Computed values

Q: What does r2SCAN molecular dynamics give for the recoil ejection of SiO from the surface of Si0.5Ge0.5(100)-(2×1), with one H on each dimer atom, then modified (added O: 13.1 per nm²) (kick along the outward normal to the group SiO as a whole with ligands that it shared with its neighbours, which has 3 Si-O and 1 O-Si bonds to the surface and whose Si lies 4.83 Å below the highest atom, 1.22 nm² cell at 0 K, one trajectory after a recoil of 22.4 eV)?
A: The outward normal displacement Δz of SiO at 64.47 fs is 3.54 angstrom, the outward normal displacement Δz of SiO at 81.25 fs is 4.03 angstrom, the outward normal displacement Δz of SiO at 103.75 fs is 4.52 angstrom, the outward normal displacement Δz of SiO at 129.25 fs is 5.03 angstrom, the outward normal displacement Δz of SiO at 159.11 fs is 5.51 angstrom and the outward normal displacement Δz of SiO at 191.71 fs is 6.01 angstrom.